- TiAuAl2 (P4/mmm): HSE06 Debye temperature ΘD from the average sound velocity 402.5 K
- B2Al4P3As3 (P3m1): PBEsol Debye temperature ΘD from the average sound velocity 470.9 K
- In1 N2 Y1 (No. 31): PBEsol Debye temperature ΘD from the average sound velocity 322.8 K
- Ta7Cr (Cmmm): HSE06 Debye temperature ΘD from the average sound velocity 215.3 K
- Cr1 Cu1 O6 Sc2 (No. 12): PET-OMat-S (machine-learned potential) (remark: doubtful: it relaxed to a cell whose proportions differ from the given one's by over 8%) Debye temperature ΘD from the average sound velocity 453.3 K
- Be2 Cd2 Hg1 Te5 (No. 160): PBEsol Debye temperature ΘD from the average sound velocity 188.4 K
- Y2SiS (R-3m): r²SCAN Debye temperature ΘD from the average sound velocity 382.5 K
- Al1 O3 Sn1 (No. 162): PBEsol Debye temperature ΘD from the average sound velocity 437.4 K